Computed values

We ran PBEsol on Zn4TeSe3 (Cm) and found that its conduction-band effective mass is 0.15 m0.
We ran r2SCAN+D4 on Cs₆OS₂ (P-3m1, trigonal) and found that its conduction-band effective mass is 0.46 m0.
When LaCaNS (R3m, rhombohedral) is calculated with WC, the conduction-band effective mass is 0.60 m0.
When Sr₄H₃F₅ (P-43m, cubic) is calculated with EV93 (remark: doubtful), the conduction-band effective mass is 2.52 m0.
We ran r2SCAN+rVV10 on HgCa₂I₄ (R-3m, rhombohedral) and found that its conduction-band effective mass is 0.82 m0.
We ran mBEEF on Zr₃Sr₂BaO₉ (P4/mmm, tetragonal) and found that its conduction-band effective mass is 0.53 m0.
When HgAu₂SiS₂Se₂ (Fmm2, orthorhombic) is calculated with mTASK, the conduction-band effective mass is 0.11 m0.
We ran r2SCAN on NaK₃CsH₅ (Cm, monoclinic) and found that its conduction-band effective mass is 0.65 m0.
When BiTaBaO₆ (P312, trigonal) is calculated with MS-PBEl, the conduction-band effective mass is 0.50 m0.
We ran r2SCAN on HfGaInZnN₄ (Pm, monoclinic) and found that its conduction-band effective mass is 0.20 m0.
We ran optB88-vdW on CdPb₄S₃Se₂ (I4mm, tetragonal) (remark: doubtful: the gap is so narrow that the bands may be inverted) and found that its conduction-band effective mass is 0.19 m0.
We ran vdW-DF3-opt1 on Sn₂ZrHfS₈ (Cm, monoclinic) (remark: doubtful) and found that its conduction-band effective mass is 0.55 m0.
We ran LDA on SnZrSr₂O₆ (Pm, monoclinic) and found that its conduction-band effective mass is 0.50 m0.
We ran mTASK on Zn₃BeSTe₃ (R3m, rhombohedral) and found that its conduction-band effective mass is 0.27 m0.
When SnCs₂Cl₄IBr (I4mm, tetragonal) is calculated with LDA, the conduction-band effective mass is 0.29 m0.
When Ag₂SrS₂ (I4₁/amd, tetragonal) is calculated with MS-PBEl, the conduction-band effective mass is 0.27 m0.